At the HISS level, the (110) surface of TiTaNiAu (P4mm) (9.0 Å film) shows an electron work function of 4.75 eV.
At the DFT (r2SCAN) level, a film with its surfaces parallel to the (001) planes of Pt2Ta (about 10 Å thick, with Pd for the outermost Pt) shows an electron work function of 4.82 eV.
According to r²SCAN+D3(BJ)-ATM, a (110)-oriented AlAu3Pd surface (C2/m, no. 12) (11.4 Å film) has an electron work function of 4.76 eV.
According to HISS, a (101)-oriented Co2InNb2 surface (P4/mbm, no. 127) (8.4 Å film) has an electron work function of 3.78 eV.
According to vdW-DF2, a (10-10)-oriented Ag3Ca2Mg surface (P-3m1, no. 164) (13.0 Å film) has an electron work function of 2.90 eV.
According to DFT (r2SCAN), a substitutional bismuth impurity at the tellurium site in a sheet of As2SeTe2 (1 in 24) (remark: doubtful) has an electron work function of 5.10 eV.
According to DFT (r2SCAN), the (100) surface of Ta5Mo2 (I4/mmm) (4.8 Å film) has an electron work function of 3.71 eV.
According to r²SCAN+rVV10, a (110)-oriented Mo2NiW3 surface (Amm2, no. 38) (7.8 Å film) has an electron work function of 4.35 eV.
At the r²SCAN+SOC level, a (110)-oriented BaCa surface (P4/nmm, no. 129) (9.9 Å film) shows an electron work function of 2.46 eV.
At the r²SCAN+D3(BJ)-ATM level, a (100)-oriented Pd2YZn4 surface (P42/mnm, no. 136) (7.3 Å film) shows an electron work function of 4.08 eV.
According to DFT (r2SCAN), a (110)-oriented AgLaYZn surface (F-43m, no. 216) (15.5 Å film) has an electron work function of 3.16 eV.
At the r²SCAN+SOC level, a (100)-oriented Hf2ScZn9 surface (C2/m, no. 12) (4.2 Å film) shows an electron work function of 4.18 eV.
At the DFT-PBEsol level, a (110)-oriented HfPdRhSn surface (F-43m, no. 216) (9.2 Å film) shows an electron work function of 4.24 eV.
According to DFT (r2SCAN), a (110)-oriented Nb2TaW3 surface (P4/mmm, no. 123) (4.5 Å film) has an electron work function of 4.56 eV.
At the r²SCAN+D3(BJ) level, a (11-20)-oriented Al2CaPd4Y surface (P-6m2, no. 187) (6.5 Å film) shows an electron work function of 3.72 eV.
According to r²SCAN+SOC, a (100)-oriented Cu2LaP2 surface (I4/mmm, no. 139) (5.8 Å film) has an electron work function of 4.01 eV.
At the hybrid DFT (HSE06) level, a (11-20)-oriented La2ScY surface (R3m, no. 160) (3.5 Å film) shows an electron work function of 2.71 eV.
According to r²SCAN+D4, a (10-11)-oriented La2Sr surface (P-3m1, no. 164) (12.4 Å film) has an electron work function of 2.66 eV.
At the DFT (r2SCAN) level, a (11-20)-oriented CuGeTi surface (P63mc, no. 186) (8.1 Å film) shows an electron work function of 4.52 eV.
At the DFT (r2SCAN) level, a (100)-oriented Pd3W surface (I4/mmm, no. 139) (3.8 Å film) shows an electron work function of 5.09 eV.
According to r²SCAN+D3(BJ)-ATM, a (110)-oriented NbRhRuSc surface (F-43m, no. 216) (8.9 Å film) has an electron work function of 4.20 eV.
At the hybrid DFT (HSE06) level, the (010) surface of Ba2GeBi2 (C2/m) (4.6 Å film) shows an electron work function of 3.02 eV.
At the r²SCAN+SOC level, a (100)-oriented IrRh2Zn surface (I-4m2, no. 119) (3.8 Å film) shows an electron work function of 4.89 eV.
According to hybrid DFT (HSE06), the (100) surface of V4Al3 (I4/mmm) (7.8 Å film) has an electron work function of 3.47 eV.
At the HSEsol+SOC level, the (100) surface of CaPd2GeSi (I4mm) (8.4 Å film) shows an electron work function of 4.10 eV.
At the HISS level, a (11-20)-oriented CGaZr2 surface (R3m, no. 160) (6.6 Å film) shows an electron work function of 2.69 eV.
At the hybrid DFT (HSE06) level, the (100) surface of Au2Zn2Al (Cmc21) (8.7 Å film) shows an electron work function of 4.65 eV.
According to DFT (r2SCAN), a film with its surfaces parallel to the (110) planes of RuV (about 8 Å thick, with Fe for the outermost Ru) (remark: doubtful) has an electron work function of 4.49 eV.
At the BLYP level, a film with its surfaces parallel to the (0001) planes of Cr3N2 (about 7 Å thick, with P for the outermost N) shows an electron work function of 5.12 eV.
According to r²SCAN+SOC, a (110)-oriented MgTaTi surface (P4/nmm, no. 129) (9.2 Å film) has an electron work function of 4.17 eV.
At the HISS level, a (100)-oriented C4Hf5N surface (C2/m, no. 12) (18.7 Å film) shows an electron work function of 4.19 eV.
According to hybrid DFT (HSE06), a (001)-oriented GaPtS surface (P21, no. 4) (8.4 Å film) has an electron work function of 5.08 eV.